| crystal | symmetry | method | remark | energy of mixing from CdCN2 and ZnCN2 in the R-3m structure [meV/atom] |
|---|---|---|---|---|
| C4CdN8Zn3 | R-3m | HSE06 hybrid DFT | doubtful: it includes the strain energy of another functional's geometry | 14.71 |